Simulation summary

Within ωB97M-V//ωB97X-D3(BJ), gaseous RuF2 (name: ruthenium difluoride) is found to have a Ru 5s share of the extra electron's orbital in the relaxed anion of 52 %, a Ru 4d share of the extra electron's orbital in the relaxed anion of 43 % and a root-mean-square radius of the extra electron's orbital in the relaxed anion of 1.7 Å.
Within ωB97M-V//ωB97X-D3(BJ), gaseous RuEt (name: ethylruthenium) (remark: spin-contaminated) is found to have a Ru 5s share of the extra electron's orbital in the relaxed anion of 80 %, a Ru 4d share of the extra electron's orbital in the relaxed anion of 13 %, a share of the extra electron's orbital in the relaxed anion that lies outside the free atoms' occupied shells of 5 % and a root-mean-square radius of the extra electron's orbital in the relaxed anion of 2.5 Å.
gaseous RuCp (name: (cyclopentadienyl)ruthenium) was studied in ωB97M-V//ωB97X-D3(BJ) (remark: a ground state's spin is unsure), where its Ru 5s share of the extra electron's orbital in the relaxed anion equals 83 %, its share of the extra electron's orbital in the relaxed anion that lies outside the free atoms' occupied shells equals 10 % and its root-mean-square radius of the extra electron's orbital in the relaxed anion equals 2.4 Å.
Within ωB97M-V//ωB97X-D3(BJ), gaseous RuCl (name: ruthenium monochloride) is found to have a Ru 5s share of the extra electron's orbital in the relaxed anion of 70 %, a Cl 3p share of the extra electron's orbital in the relaxed anion of 8 %, a Ru 4d share of the extra electron's orbital in the relaxed anion of 4 %, a share of the extra electron's orbital in the relaxed anion that lies outside the free atoms' occupied shells of 15 % and a root-mean-square radius of the extra electron's orbital in the relaxed anion of 2.2 Å.